DFT results

SnAu4Sb (P1, triclinic) | r²SCAN | per-atom electron population of the occupied Sb(5s) states: 1.8 | antimony 5s band centre (filled states only, Fermi level at zero): -9.47 eV | per-atom electron population of the occupied Sb(5p) states: 3.5 | antimony 5p band centre (filled states only, Fermi level at zero): -3.76 eV
MgO (Ibam, orthorhombic) | r²SCAN | per-atom electron population of the occupied O(2p) states: 5.5 | mean energy of the filled oxygen 2p states measured from the valence band edge: -1.77 eV
CuCaN (P4_2/mmc, tetragonal) | r²SCAN | bulk modulus B0: 103 GPa
ThInNaCl6 (P-31c, trigonal) | r²SCAN+rVV10 | per-atom electron population of the occupied In(5s) states: 2.0 | mean energy of the filled indium 5s states measured from the valence band edge: -1.79 eV | per-atom electron population of the occupied In(5p) states: 0.7 | per-atom electron population of the occupied Th(6d) states: 2.0 | per-atom electron population of the occupied Th(5f) states: 0.6 | mean energy of the filled thorium 5f states measured from the valence band edge: -2.44 eV
RaP3 (C2/m, monoclinic) | r²SCAN+rVV10 | E_hull: 0.0 meV/atom | cohesive energy: 3.86 eV per atom | mass density: 5.08 g/cm³ | SOC-corrected formation energy: -0.785 eV per atom
weberite InCuNa2F7 | r²SCAN+U | E_hull: 0.0 meV/atom | mass density: 4.20 g/cm³
C8H7BrO (Cc) | HSE06 | calculated smallest direct gap: 4.29 eV | calculated band gap in the presence of spin-orbit coupling: 4.29 eV
Ru2VY (P4/mmm, tetragonal) | r²SCAN | magnetic moment per atom: 0.06 μB/atom
VPu2Tl3Se6 (C2/m, monoclinic) | r²SCAN+rVV10 | magnetic moment per atom: 1.00 μB/atom
CuNi2(PO4)2 (P21/c) | r²SCAN+U | effective valence band density of states (300 K): 1.9e+20 cm^-3 | energy separation to the next valence band of the same spin: 0.05 eV | energy spacing ΔE between the α- and β-spin valence-band tops: 0.21 eV
RbK2AuO2 (Pnnm) | r²SCAN | K/μ: 2.02 | speed of longitudinal sound waves: 3.03 km s⁻¹ | vt: 1.65 km s⁻¹ | Debye-averaged speed of sound: 1.84 km s⁻¹ | ΘD: 192 K | amorphous limit of the lattice thermal conductivity: 0.43 W/(m K)
Al3Pd2Ca2 (C2/m, monoclinic) | r²SCAN | mean atomic volume: 20.4 Å³/atom
Pd6Sb2As (P-62m, hexagonal) | r²SCAN | minimum palladium–arsenic bond distance d_min: 2.59 Å | minimum palladium–antimony bond distance d_min: 2.66 Å
Sn2MnRbCl8 (P-1, triclinic) | r²SCAN+U+rVV10 shifted to the HSE06 gap | refractive index for 589 nm light polarised at an angle of 24° to the a-axis: 1.96 | index of refraction at 589 nm for light polarized 37° from the c-axis: 2.02 | refractive index at 589 nm in a direction 26° from the b axis: 2.30
Fr2Te (Fm-3m, cubic) | r²SCAN+rVV10 | shear modulus: 3.5 GPa | Young's modulus E: 9.6 GPa | Poisson coefficient: 0.36 | mass density: 5.23 g/cm³ | K: 11.7 GPa | elastic anisotropy index Aᵁ: 0.05
KCsCl2F2 (I4mm, tetragonal) | r²SCAN | effective mass of electrons: 2.90 m0
SnGa3Sr4 (Pmm2, orthorhombic) | r²SCAN | formation energy per atom: -0.57 eV per atom
In5Ag2Sr (Immm, orthorhombic) | r²SCAN | reflectance at 450 nm: 68 % | reflectance at 550 nm: 75 % | reflectance at 633 nm: 75 % | reflectance at 650 nm: 76 %
TlSrInTe3 (Cmcm) | r²SCAN+rVV10 | calculated smallest direct gap: 1.07 eV | calculated band gap in the presence of spin-orbit coupling: 0.92 eV
CuNaK2F6 elpasolite | r²SCAN | largest magnetic moment from the spin density integrated over an atomic sphere: 1.22 μB
Ac2MgNbO6 (P21/c) | r²SCAN | minimum niobium–oxygen bond distance d_min: 2.05 Å | minimum magnesium–oxygen bond distance d_min: 2.08 Å | minimum actinium–oxygen bond distance d_min: 2.53 Å
ZnMgSe2 (Pmn2_1, orthorhombic) | r²SCAN+rVV10 shifted to the HSE06 gap | photon energy hν at the 1 per micron onset of direct absorption: 3.06 eV | calculated absorption onset relative to the band gap: 0.04 eV | photon energy hν at the 10 per micron onset of direct absorption: 4.10 eV | direct-transition absorption coefficient α(589 nm): 0.00 per μm | maximum theoretical PV efficiency for a 0.5-micrometer-thick absorber (direct absorption only): 3.9 %
AgSbTeO6 (P-31c, trigonal) | r²SCAN shifted to the HSE06 gap | calculated absorption onset relative to the band gap: 0.63 eV | photon energy hν at the 10 per micron onset of direct absorption: 4.06 eV | direct-transition absorption coefficient α(589 nm): 0.00 per μm | maximum theoretical PV efficiency for a 0.5-micrometer-thick absorber (direct absorption only): 8.7 %
MgZrAu2Zn2 (P-3m1) | r²SCAN | average Mg Bader charge: 1.60 e | average Zr Bader charge: 1.58 e | average Au Bader charge: -1.60 e | average Zn Bader charge: 0.01 e
V3Nb2Fe3Li4O16 (P1, triclinic) | r²SCAN+U | average Li Bader charge: 0.90 e | average Fe Bader charge: 1.88 e | average Nb Bader charge: 2.87 e | average V Bader charge: 1.96 e | average O Bader charge: -1.30 e
Ga2Th (I4_1/amd, tetragonal) | r²SCAN | magnitude of e²qQ/h at the Ga site: 9.29 MHz | highest ν_NQR(Ga): 4.67 MHz
Cu2RhNi (C2/m, monoclinic) | r²SCAN | mean atomic volume: 11.9 Å³/atom
CoNbTe2 (P21/c) | r²SCAN+rVV10 | 3d-projected local density of states at the Fermi level per eV per cobalt atom: 0.67 | 4d-projected local density of states at the Fermi level per eV per niobium atom: 0.80 | 5s-projected local density of states at the Fermi level per eV per tellurium atom: 0.007 | 5p-projected local density of states at the Fermi level per eV per tellurium atom: 0.15
TiZnCdO4 (Cmcm, orthorhombic) | r²SCAN shifted to the HSE06 gap | photon energy hν at the 1 per micron onset of direct absorption: 4.82 eV | calculated absorption onset relative to the band gap: 0.66 eV | photon energy hν at the 10 per micron onset of direct absorption: 5.48 eV | direct-transition absorption coefficient α(589 nm): 0.00 per μm | maximum theoretical PV efficiency for a 0.5-micrometer-thick absorber (direct absorption only): 0.0 %
Fe3La2 (P-3m1, trigonal) | r²SCAN+rVV10 | ⟨V_Bader⟩(La): 31.5 Å³ | ⟨V_Bader⟩(Fe): 17.0 Å³
Mn2N (C2/m, monoclinic) | r²SCAN | magnetic moment per atom: 0.00 μB/atom
FeCu3S8 (R-3, rhombohedral) | r²SCAN | unscreened Drude plasma frequency ħω_p: 3.33 eV | smallest eigenvalue of the unscreened plasma frequency tensor: 3.24 eV | percentage of solar radiation absorbed by an opaque slab: 63 % | T_lum (film thickness 10 nm): 55 % | spectral width of the indefinite-permittivity range: 0.00 eV | average interband contribution to Im(ε) in the 800–2500 nm range: 11